A C atom (bonded to 2 H, N and C; C-N 1.49 Å, C-C 1.52 Å; one of 2 alike) of intact adsorbed Zr(NEtMe)4 on bare Si(100), with buckled dimers (p(2×2)) (coverage 0.42 per nm²) was studied in HSE06 ΔSCF on r2SCAN+rVV10 geometries (remark: not checked against measurements; partly dissociated, with a bond stretched by over 18%), where its core-level C 1s binding-energy shift (relative to C bonded to 2 H, N and C in gaseous Zr(NEtMe)4) equals 0.08 eV. Within PBEsol ΔSCF on r2SCAN+rVV10 geometries, a C atom (in C4H10GaO; bonded to 2 H, O and C) of the adsorbed product of the step O-GaEt2* + N2O → O-GaEt(OEt)* + N2 (earlier: GaEt3 binds at O-H and loses Et as C2H6) on (010)-oriented β-Ga2O3 with a hydroxylated surface (terminal OH: 5.8 × 10¹⁴ cm⁻², bridging OH: 5.8 × 10¹⁴ cm⁻²) (surface coverage 0.73 nm⁻²) (remark: not checked against measurements; the product may have lower forms) is found to have a core-level C 1s binding-energy shift (relative to C bonded to 3 H and C in gaseous GaEt3) of 0.90 eV. A C atom (in C2F3O2; bonded to 2 O and C) of reacted CF3COOH (split into C2F3O2 (on Hf) and H (on O)) on bare monoclinic-phase HfO2 (-111) substrate (surface coverage 0.76 nm⁻²) was studied in HSE06 ΔSCF on r2SCAN+rVV10 geometries (remark: not checked against measurements; other products may be lower; less sure, as electrons probably drifted into a level that the hole pulls down), where its core-level C 1s binding-energy shift (relative to C bonded to 2 O and C in gaseous CF3COOH) equals -1.99 eV. Within HSE06 ΔSCF on r2SCAN+rVV10 geometries, a C atom (in C6H18N3Sn; bonded to 3 H and N; one of 6 alike) of the adsorbed product of the step O-H* + Sn(NMe2)4 → O-Sn(NMe2)3* + HNMe2 on hydroxylated wurtzite ZnO(10-10), with 3.0 terminal OH, 3.0 bridging OH and 3.0 H2O per nm² of surface (surface coverage 0.75 nm⁻²) (remark: not checked against measurements; the product may have lower forms) is found to have a core-level C 1s binding-energy shift (relative to C bonded to 3 H and N in gaseous Sn(NMe2)4) of -0.67 eV. A C atom (in CHO2; bonded to H and 2 O) of reacted HCOOH (split into CHO2 (on Sn) and H (on O)) on pristine rutile SnO2(110) (surface coverage 0.78 nm⁻²) was studied in HSE06 ΔSCF on r2SCAN+rVV10 geometries (remark: not checked against measurements; other products may be lower; less sure, as electrons probably drifted into a level that the hole pulls down), where its core-level C 1s binding-energy shift (relative to C bonded to H and 2 O in gaseous HCOOH) equals -0.23 eV. A C atom (bonded to 2 H, C and Al; one of 3 alike) of intact adsorbed AlEt3 on Ge(100)-p(2×2) (clean, buckled dimers) (surface coverage 0.78 nm⁻²) was studied in HSE06 ΔSCF on r2SCAN+rVV10 geometries (remark: not checked against measurements; at best metastable, as a reacted form is lower), where its core-level C 1s binding-energy shift (relative to C bonded to 2 H, C and Al in gaseous AlEt3) equals -1.74 eV. A C atom (bonded to H and 2 C; C-C 1.36 to 1.42 Å; one of 2 alike) of intact adsorbed HfCp(NMe2)3 on adsorbate-free β-Si3N4(0001) (surface coverage 0.67 nm⁻²) was studied in PBEsol ΔSCF on r2SCAN+rVV10 geometries (remark: not checked against measurements; the surface is metastable, as it has a lower form; partly dissociated, with a bond stretched by over 18%; at best metastable, as a reacted form is lower), where its core-level C 1s binding-energy shift (relative to C bonded to H, 2 C and Hf in gaseous HfCp(NMe2)3) equals -0.03 eV. A C atom (bonded to 3 H and C; one of 6 alike) of intact adsorbed Al(NEt2)3 on α-cristobalite SiO2(101) surface with 4.9 single silanol groups per nm² (surface coverage 0.61 nm⁻²) was studied in PBEsol ΔSCF on r2SCAN+rVV10 geometries (remark: not checked against measurements; at best metastable, as a reacted form is lower), where its core-level C 1s binding-energy shift (relative to C bonded to 3 H and C in gaseous Al(NEt2)3) equals -0.24 eV. A C atom (in C8H13Pt; bonded to 3 C and Pt) of the adsorbed product of the step Pt(MeCp)Me3 → Pt(MeCp)Me2* + Me* on clean (111) surface of rhodium (surface coverage 1.01 nm⁻²) was studied in r2SCAN ΔSCF on r2SCAN+rVV10 geometries (remark: not checked against measurements; the product may have lower forms; a charge-transfer final state, so the main line may lie higher), where its core-level C 1s binding-energy shift (relative to C bonded to 3 C and Pt in gaseous Pt(MeCp)Me3, after adding the adsorbate-free surface's work function) equals -1.36 eV and its final-state (screening) part of the C 1s shift (relative to C bonded to 3 C and Pt in gaseous Pt(MeCp)Me3, after adding the adsorbate-free surface's work function) equals -2.70 eV. Within PBEsol ΔSCF on r2SCAN+rVV10 geometries, a C atom (in C5H2F5O2; bonded to O and 2 C, and to N of the surface) of reacted hexafluoroacetylacetone (enol) (split into C5H2F5O2 (on Al and N) and F (on Al)) on clean AlN(10-10) slab (surface coverage 1.08 nm⁻²) (remark: not checked against measurements; other products may be lower) is found to have a core-level C 1s binding-energy shift (relative to C bonded to O and 2 C in gaseous Hhfac, 1.31, 1.36 and 1.52 Å from its heavy neighbours) of -1.23 eV. A C atom (bonded to 3 H and C; one of 6 alike) of intact adsorbed W(NtBu)2(NMe2)2 on clean MgO(100) slab (surface coverage 0.57 nm⁻²) was studied in r2SCAN ΔSCF on r2SCAN+rVV10 geometries (remark: not checked against measurements), where its core-level C 1s binding-energy shift (relative to C bonded to 3 H and C in gaseous W(NtBu)2(NMe2)2) equals -0.63 eV, its initial-state part of the C 1s shift (relative to C bonded to 3 H and C in gaseous W(NtBu)2(NMe2)2) equals 0.27 eV and its final-state (screening) part of the C 1s shift (relative to C bonded to 3 H and C in gaseous W(NtBu)2(NMe2)2) equals -0.90 eV. Within PBEsol ΔSCF on r2SCAN+rVV10 geometries, a C atom (bonded to 3 H and N; one of 4 alike) of intact adsorbed SiMe2(NMe2)2 on clean (0001) surface of cobalt (surface coverage 1.19 nm⁻²) (remark: not checked against measurements; the hole is probably overscreened in this small cell) is found to have a core-level C 1s binding-energy shift (relative to C bonded to 3 H and N in gaseous SiMe2(NMe2)2, after adding the adsorbate-free surface's work function) of -0.21 eV. A C atom (bonded to 3 H and C; one of 2 alike) of intact adsorbed acetylacetone (enol) on clean Cu2O(111) slab (surface coverage 0.81 nm⁻²) was studied in HSE06 ΔSCF on r2SCAN+rVV10 geometries (remark: not checked against measurements; another termination may be more stable; the surface is metastable, as it has a lower form; includes a rearrangement of the slab), where its core-level C 1s binding-energy shift (relative to C bonded to 3 H and C in gaseous Hacac, a mean over 2 such atoms) equals -0.43 eV. Within HSE06 ΔSCF on r2SCAN+rVV10 geometries, a C atom (in C3H9Si; bonded to 3 H and Si; one of 3 alike) of the adsorbed product of the step O-H* + SiMe3(NMe2) → O-SiMe3* + HNMe2 on monoclinic ZrO2(001) hydroxylated to 7.5 bridged OH groups/nm² (surface coverage 0.93 nm⁻²) (remark: not checked against measurements; the product may have lower forms) is found to have a core-level C 1s binding-energy shift (relative to C bonded to 3 H and Si in gaseous SiMe3(NMe2)) of -0.72 eV. Within PBEsol ΔSCF on HSE06 geometries, a C atom (bonded to 3 Si at 1.78 to 1.80 Å; 3.3 Å from the defect's centre; 1.2 Å into the 4H-SiC from the interface) at interstitial C (charge 0; 1.1 Å into the amorphous SiO2 from the interface) in a stack of SiO2 on (1-100) 4H-SiC (remark: atoms' shifts narrowly missed their lab check; one small model of the interface) is found to have a core-level C 1s binding-energy shift (relative to the same atom without the defect) of -3.03 eV, an initial-state part of the C 1s shift (relative to the same atom without the defect) of -2.60 eV and a final-state (screening) part of the C 1s shift (relative to the same atom without the defect) of -0.43 eV. Within RPBE ΔSCF on r2SCAN+rVV10 geometries, a C atom (in C4H12N2Si; bonded to 3 H and N; one of 4 alike) of reacted SiH2(NMe2)2 (split into C4H12N2Si (on Ir and O), H (on O) and H (on Ir)) on Ir(111) slab with a p(2×2) array of O adatoms in threefold fcc positions (¼ monolayer) (surface coverage 0.98 nm⁻²) (remark: not checked against measurements; other products may be lower; the hole is probably overscreened in this small cell) is found to have a core-level C 1s binding-energy shift (relative to C bonded to 3 H and N in gaseous SiH2(NMe2)2, after adding the adsorbate-free surface's work function) of 0.23 eV. Within r2SCAN ΔSCF on r2SCAN+rVV10 geometries, a C atom (bonded to H, 2 C and Co) of intact adsorbed CoCp(CO)2 on bare TiN(100) (coverage 0.86 per nm²) (remark: not checked against measurements; partly dissociated, with a bond stretched by over 18%) is found to have a core-level C 1s binding-energy shift (relative to C bonded to H, 2 C and Co in gaseous CoCp(CO)2, after adding the adsorbate-free surface's work function) of -3.71 eV, an initial-state part of the C 1s shift (relative to C bonded to H, 2 C and Co in gaseous CoCp(CO)2, after adding the adsorbate-free surface's work function) of -1.39 eV and a final-state (screening) part of the C 1s shift (relative to C bonded to H, 2 C and Co in gaseous CoCp(CO)2, after adding the adsorbate-free surface's work function) of -2.32 eV. A C atom (bonded to 2 C, and to 3 Cu of the surface; one of 2 alike) of intact adsorbed 3-hexyne on clean (111) surface of copper (surface coverage 0.67 nm⁻²) was studied in PBEsol ΔSCF on r2SCAN+rVV10 geometries (remark: not checked against measurements), where its core-level C 1s binding-energy shift (relative to C bonded to 2 C in gaseous hexyne, after adding the adsorbate-free surface's work function) equals -1.08 eV. Within RPBE ΔSCF on r2SCAN+rVV10 geometries, a C atom (bonded to H, 2 C and Ru; one of 3 alike) of intact adsorbed (2,4-dimethylpentadienyl)(ethylcyclopentadienyl)ruthenium on clean (0001) surface of ruthenium (surface coverage 0.99 nm⁻²) (remark: not checked against measurements; partly dissociated, with a bond stretched by over 18%) is found to have a core-level C 1s binding-energy shift (relative to C bonded to H, 2 C and Ru in gaseous Ru(EtCp)(dmpd), a mean over 3 such atoms, after adding the adsorbate-free surface's work function) of -0.36 eV. Within HSE06 ΔSCF on r2SCAN+rVV10 geometries, a C atom (in C6H18AlN3; bonded to 3 H and N; C-N 1.49 Å; one of 2 alike) of reacted Al(NMe2)3 (inserted into a surface Ge-Si bond) on Si0.5Ge0.5(100)-2×1 with 1 ML of H (one on every dimer atom) (surface coverage 0.82 nm⁻²) (remark: not checked against measurements; one random arrangement of the alloy; other products may be lower) is found to have a core-level C 1s binding-energy shift (relative to C bonded to 3 H and N in gaseous Al(NMe2)3) of -0.44 eV. Within RPBE ΔSCF on r2SCAN+rVV10 geometries, a C atom (in C4F4; bonded to C, and to 3 Al of the surface) of reacted hexafluorobutadiene (split into 2 × F (on Al) and C4F4 (on Al)) on clean (111) surface of aluminum (surface coverage 0.91 nm⁻²) (remark: not checked against measurements; other products may be lower) is found to have a core-level C 1s binding-energy shift (relative to C bonded to 2 F and C in gaseous C4F6, after adding the adsorbate-free surface's work function) of -9.29 eV. Within PBEsol ΔSCF on r2SCAN+rVV10 geometries, a C atom (in C5H7O2; bonded to 3 H and C; one of 2 alike) of reacted acetylacetone (enol) (split into C5H7O2 (on Al) and H (on O)) on hydroxylated α-Al2O3(1-102), with 4.1 terminal OH and 4.1 bridging OH per nm² (coverage 0.82 per nm²) (remark: not checked against measurements; other products may be lower) is found to have a core-level C 1s binding-energy shift (relative to C bonded to 3 H and C in gaseous Hacac, a mean over 2 such atoms) of -0.93 eV. Within HSE06 ΔSCF on r2SCAN geometries, Ga on Si's site next to a vacancy of C in 4H-SiC [P63mc] (4H polytype, charge +1, on the C site with 4 Si at 1.89 Å and the Si site with 4 C at 1.89 to 1.90 Å, atom: C with 3 Si at 1.85 to 1.88 Å and 1 Ga at 1.97 Å, 2.0 Å from the defect) (remark: such values missed their lab check) is found to have a core-level C 1s binding-energy shift (relative to the same site in the perfect crystal) of -0.02 eV and a core-level C 1s binding-energy shift (relative to the mean over C's sites in the perfect crystal) of 0.01 eV. A C atom (in C2H6Al; bonded to 3 H and Al; one of 2 alike) of the adsorbed product of the step S-H* + AlMe3 → S-AlMe2* + CH4 on zinc-blende ZnS(110) with mixed molecular and dissociated H2S, one per top Zn, one third as SH and H (surface coverage 0.82 nm⁻²) was studied in HSE06 ΔSCF on r2SCAN+rVV10 geometries (remark: not checked against measurements; the surface is metastable, as it has a lower form; the product may have lower forms), where its core-level C 1s binding-energy shift (relative to C bonded to 3 H and Al in gaseous AlMe3) equals -1.37 eV. Within HSE06 ΔSCF on r2SCAN+rVV10 geometries, a C atom (in C7H11NZr; bonded to 3 H and N; one of 2 alike) of the adsorbed product of the step O-H* + O-Zr(C5H5)(NMe2)2* → (O)2Zr(C5H5)(NMe2)* + HNMe2 (earlier: ZrCp(NMe2)3 binds at O-H and loses NMe2 as HNMe2) on amorphous InGaZnO4 with a surface OH density of 6.9 nm⁻² (surface coverage 0.86 nm⁻²) (remark: not checked against measurements; one small patch, and a learned potential made the glass; the surface is metastable, as it has a lower form; the product may have lower forms) is found to have a core-level C 1s binding-energy shift (relative to C bonded to 3 H and N in gaseous ZrCp(NMe2)3) of 0.11 eV. A C atom (in C3H7O; bonded to H, O and 2 C) of reacted Ti(OiPr)4 (split into C9H21O3Ti (on Mo and O) and C3H7O (on Mo)) on Mo(110)-(2×1) with 0.5 ML of O in threefold hollow sites (surface coverage 0.55 nm⁻²) was studied in PBEsol ΔSCF on r2SCAN+rVV10 geometries (remark: not checked against measurements; other products may be lower), where its core-level C 1s binding-energy shift (relative to C bonded to H, O and 2 C in gaseous Ti(OiPr)4, after adding the adsorbate-free surface's work function) equals -0.44 eV. Within CCSD(T) with a fixed core hole on r2SCAN+rVV10 geometries, a C atom (bonded to 3 H and Si) of gaseous trichloro(methyl)silane (SiMeCl3) (isolated-molecule calculation) is found to have a core-level C 1s binding-energy shift (relative to C bonded to 4 H in gaseous CH4) of 0.01 eV. The hydrogen–carbon complex (H_i–C_B) in hexagonal BN (at the measured lattice, charge 0, atom: C with 1 H at 1.09 Å and 3 N at 1.48 Å, part of the defect) was studied in r2SCAN ΔSCF (remark: such values missed their lab check), where its core-level C 1s binding-energy shift (relative to C on N's site at charge -1) equals 8.02 eV, its initial-state part of the C 1s shift (relative to C on N's site at charge -1) equals 7.61 eV and its final-state (screening) part of the C 1s shift (relative to C on N's site at charge -1) equals 0.41 eV.